First-principles data

CdZn5S3Se3 in P3m1, #156
functional: MACE-MPA-0+D3(BJ) (machine-learned potential)
Hill-averaged shear modulus G_H: 24.64 GPa
isotropic Young's modulus in the Voigt–Reuss–Hill (VRH) scheme: 65.78 GPa
elastic constant C11: 99.41 GPa
elastic constant C12: 52.33 GPa
elastic constant C13: 42.28 GPa
elastic constant C33: 127.0 GPa

Zr2CoFeIn in Cmmm, #65
functional: PET-OMat-S (machine-learned potential)
Hill-averaged shear modulus G_H: 53.40 GPa
isotropic Young's modulus in the Voigt–Reuss–Hill (VRH) scheme: 140.2 GPa
largest normal-mode wavenumber at the simulation cell's Brillouin-zone center: 280.8 cm-1